DFT results

r²SCAN predicts that Mo2FeNi in P4/mmm has an unscreened plasma energy of the conduction electrons of 6.09 eV, a minimum Drude plasma frequency over polarization directions of 5.60 eV, a ħω of the lowest plasmon of 15.79 eV, a localised surface plasmon Q factor (−ε$_1$/ε$_2$) for 633 nm light of 0.10, a solar energy absorption of an opaque layer of 33 % and a daylight transmittance of a 10 nm film of 14 %.
r2SCAN shifted to the HSE06 gap predicts that V$_2$Cd$_3$O$_8$ in Cmce has a long-wavelength limit of the optical refractive index n$_∞$ of 2.07, a clamped-ion dielectric permittivity ε(∞) of 4.29, a real part of the complex refractive index at 589 nm of 2.13, an optical birefringence (λ → ∞) of 0.056, a refractive-index anisotropy at 589 nm of 0.059 and an Abbe number of 24.